First-principles data

At the r2SCAN+rVV10 level, a surface Al atom (bonded to 6 O; 0.7 Å below the adsorbate-free surface's top heavy atom) beside reacted SiH3Cl (split into SiH3 (on O) and Cl (on Al)) on bare α-Al2O3 (0001) substrate (adsorbate coverage of 0.73 per nm²) (remark: other products may be lower) shows a shortest Al-O bond distance of 1.73 Å and a length of the longest aluminum–oxygen bond of 2.11 Å.

According to ωB97M-V//ωB97X-D3(BJ), the gas-phase dissociation Ir(NH3)⁺ → Ir⁺ + NH3 (remark: not checked against measurements; a ground state's spin is unsure) has a reaction energy for dissociation at 0 K of 3.12 eV.

According to optB88-vdW//r2SCAN+rVV10, tetrakis(dimethylamido)hafnium adsorbed on a full inhibitor layer of butanethiol (bound by BuSH → C4H9S* + ½ H2; 5.7 per nm²), less one molecule per cell, on bare Ru(0001) (1.57 nm² cell) (remark: not checked against measurements) has an energy of molecular adsorption, with negative values meaning bound of -0.93 eV.

According to HSE06//r2SCAN+rVV10, the removal of one surface atom as NH3(g) on AlN(0001), with NH2 on three in four of the top Al atoms and NH3 on the rest, after adsorbing 6.0 HF per nm² (1.00 nm² cell) (remark: not checked against measurements; an upper bound; the polar slab has an unscreened field) has an E_rem, lowest value among the sites found, any ligands sourced from the surface of 0.36 eV.

At the ωB97M-V//ωB97X-D3(BJ) level, the gas-phase dissociative ionization e⁻ + MoCl3(NMe2) → MoCl3 + NMe2⁺ + 2 e⁻ (remark: not checked against measurements; a ground state's spin is unsure; the ion is taken intact, though it has a lower isomer) shows a thermodynamic threshold energy at 0 K of 11.59 eV.

According to B2GP-PLYP-D3(BJ)//ωB97X-D3(BJ), gaseous MoCl5(SMe) (name: pentachloro(methanethiolato)molybdenum) (remark: not checked against measurements; spin-contaminated) has an adiabatic electron affinity EA_ad of 4.04 eV and a vertical photodetachment energy of the anion of 4.40 eV.

At the PBEsol ΔSCF on r2SCAN+rVV10 geometries level, a surface Hf atom (bonded to 4 F and 4 O; 2.3 Å below the adsorbate-free surface's top heavy atom) beside intact adsorbed MoO2Cl2 on fluorinated monoclinic HfO2(-111) surface (18.3 F/nm²) (adsorbate coverage of 0.76 per nm²) (remark: its lab check passed, but had no case like this; the surface is metastable, as it has a lower form; a bond of the surface opens; less sure for a transition metal in a compound) shows a ΔBE(Hf 4f7/2) vs. the substrate peak of 1.03 eV.

At the a collision-limit estimate on ωB97M-V//PBE0-D3(BJ) level, the gas-phase reaction InBr3 → InBr2 + Br (remark: not checked against measurements) shows an upper limit of log10 k∞ (k∞ in s⁻¹) at 200 °C of -15.9, an upper limit of log10 k∞ (k∞ in s⁻¹) at 300 °C of -10.1 and an upper limit of log10 k∞ (k∞ in s⁻¹) at 400 °C of -6.0.

According to ωB97X-D3(BJ), gaseous TaCl4(OEt)⁺ (doublet, cation of: tetrachloro(ethoxo)tantalum) has a maximum bond angle θ(Cl-Ta-O) of 106 degrees.

According to transition-state theory on ωB97M-V//PBE0-D3(BJ), the gas-phase reaction AlMe2Cl + NH3 → AlMeCl(NH2) + CH4 (remark: not checked against measurements; the barrier from the reactants' complex may be much higher) has a log10 of the pseudo-first-order rate coefficient (s⁻¹) at 200 °C under 100 Pa of the co-reactant of 0.0, a log10 of the pseudo-first-order rate coefficient (s⁻¹) at 300 °C under 100 Pa of the co-reactant of 0.4 and a log10 of the pseudo-first-order rate coefficient (s⁻¹) at 400 °C under 100 Pa of the co-reactant of 0.8.

At the ωB97M-V//ωB97X-D3(BJ) level, the gas-phase ion-pair formation e⁻ + SnH3(SiMe3) → SnH3⁻ + SiMe3⁺ + e⁻ (remark: not checked against measurements) shows a thermodynamic threshold energy at 0 K of 7.18 eV.

At the PBE0-D4//rev-vdW-DF2 level, solid W(dmamp)2(NtBu)2 (2 formula units per primitive cell of the P-1 molecular crystal) (remark: the same calculation in rev-vdW-DF2 missed its lab check on differences between like compounds) shows a magnitude of the static lattice energy (vibrations neglected) of 107.4 kJ/mol, a ΔH_sub(298 K) of 103.7 kJ/mol and a DFT-D4 dispersion term in the electronic sublimation energy of 128.7 kJ/mol.

According to r2SCAN+rVV10, Pd_6 on one layer of hexagonal BN (h-BN) (without surface reaction) (remark: this method missed its lab check; the flat form may be barely stable, or a saddle) has an energy of the heaped or upright form less the flat-lying form of -1.92 eV.

According to HSE06 on r2SCAN+rVV10 geometries, the antipolar Pbca phase of HfO2 with Lu and Nb substituted on 6.25% and 6.25% of the cation sites, respectively (relaxed lattice parameters and positions (zero stress), one Hf28Lu2Nb2O64 SQS, no configurational averaging) (remark: not checked against measurements) has an energy relative to the polar orthorhombic Pca2_1 phase of -11.3 meV per formula unit.

According to PBEsol on r2SCAN geometries, Ru replacing Ni in orthorhombic nickel monosilicide (space group No. 62) (remark: not checked against measurements) has a dissolution energy of Ru with elemental bulk Ru and Ni as reference states of 0.06 eV.

According to harmonic transition-state theory on RPBE//rev-vdW-DF2, the reaction AlH2(N(CH3)2)* → AlH2* + N(CH3)2* on Al-terminated θ-CuAl2(001) has a log₁₀ of the forward rate constant kf (s⁻¹) at 200 °C of 5.4, a log₁₀ of the forward rate constant kf (s⁻¹) at 300 °C of 6.9, a log₁₀ of the forward rate constant kf (s⁻¹) at 400 °C of 7.9, a log10 kb (s⁻¹ per site, unit coverages) at 300 °C of 9.9 and a log10 of the reactive uptake coefficient per gas-surface collision at T = 300 °C of -0.1.

At the r2SCAN-D4//ωB97X-D3(BJ) level, the product complex of the gas-phase ligand exchange Rh(acac)(cod) + BH3 → RhH(cod) + BH2OC(CH3)(CHC(CH3)(O)) (singlet; acac: acetylacetonate, cod: 1,5-cyclooctadiene) (remark: not checked against measurements) shows a H_rel (298 K, separated reactants as zero) of -121.0 kJ/mol.

At the r2SCAN+rVV10 level, the band of the torsion of OH bonded to Si (mixed with the Si-O stretch of OH bonded to Hf and Si; bend of OH bonded to Hf; one mode per cell) at the reacting site after the step O-HfCl3* + H2O → O-HfCl2(OH)* + HCl (earlier: HfCl4 binds at O-H and loses Cl as HCl) on (101)-oriented alpha-cristobalite SiO2 with 4.9 Q3 Si-OH surface sites per nm² (computational cell 1.6 nm² in area) (remark: such values missed their lab check in r2SCAN+rVV10; the product may have lower forms) shows a harmonic frequency of 816 cm⁻¹.

According to HSE06 ΔSCF on r2SCAN geometries, the C-vacancy pair (C_N–V_O) in orthorhombic disilicon dinitride oxide (space group No. 36) (charge -1, atom: Si with 1 C at 1.76 Å and 2 N at 1.77 to 1.79 Å, 1.4 Å from the defect) (remark: such values missed their lab check; the frozen core may make Si's shifts 10 to 20% too large) has a Si 2p core-electron binding energy shift (ΔCEBE) relative to the pristine lattice of -2.03 eV.

According to LDA on r2SCAN+rVV10 geometries, a substrate-free ZrO2 film with a thickness of 6 cation layers, cut parallel to the (100) plane of the polar Pca21 crystal (polar axis ∥ c, surface O-to-F exchange (2 F per O) at a coverage of 2 exchanged O per 26 Å² on each face) (remark: not checked against measurements) has a surface formation energy (mean of both faces, relative to the crystal and free HF and H2O at 0 K) of -1.16 J m⁻², an excess energy over the bulk monoclinic (P21/c) polymorph and free HF and H2O molecules at 0 K of -270.2 meV per cation, a relative energy of the parent bulk polymorph, referenced to bulk monoclinic P21/c of 40.1 meV per cation, a formation energy of the F-substituted slab from the clean slab and HF with loss of H2O, per O replaced by 2 F (negative if favourable) of -2.326 eV and a size of the vacuum-level shift from one face to the other of 0.00 eV.

According to PBE0-D3(BJ)//ωB97X-D3(BJ), the gas-phase dissociative electron attachment e⁻ + SiH2(OH) → SiH(OH) + H⁻ (remark: not checked against measurements) has a thermodynamic threshold energy at 0 K of 1.86 eV.

At the scalar-relativistic ωB97M-V level, the isolated neutral Mn–Y diatomic system (head-on approach along the lowest potential curve found, at the stated c.m. energy) (remark: not checked against measurements) shows a minimum internuclear distance at a collision energy of 1000 eV of 0.582 Å and a minimum internuclear distance at a collision energy of 3000 eV of 0.4027 Å.

At the LAK ΔSCF on r2SCAN geometries level, an In atom (with a share of the trapped electrons; neighbours O at 2.13, 2.21, 2.27 and 2.57 Å; nearest metal In at 3.15 Å; 2.41 Å from the defect) at interstitial H (charge -1; as a hydroxyl; nearest metals In at 2.4 Å, In at 2.7 Å, In at 2.7 Å, In at 2.8 Å and In at 3.0 Å) in amorphous ternary oxide containing indium and gallium in a mole ratio of 1 to 2 (remark: not checked against measurements; a learned potential made the glass; it may ionize in a larger cell; metals trap two of the electrons, and in HSE06 such forms are almost never as stable as charge +1; includes a lasting rearrangement of the glass; without the cell's charged background, about 0.2 eV higher per unit of positive charge) shows an In 3d binding energy relative to the average for indium in the defect-free film of -0.97 eV.

At the rev-vdW-DF2 level, an adlayer of CH3 on Hf/N-terminated HfN(100) (1.03 nm² cell) shows an eΦ at an adsorbate coverage of 1.0 per nm² of 3.26 eV, a layer-averaged Bader charge of the adsorbates at a surface density of 1.0 nm⁻² of -0.63 e, an eΦ at an adsorbate coverage of 2.9 per nm² of 3.98 eV, a layer-averaged Bader charge of the adsorbates at a surface density of 2.9 nm⁻² of -0.60 e, an eΦ at an adsorbate coverage of 4.9 per nm² of 4.55 eV and a layer-averaged Bader charge of the adsorbates at a surface density of 4.9 nm⁻² of -0.57 e.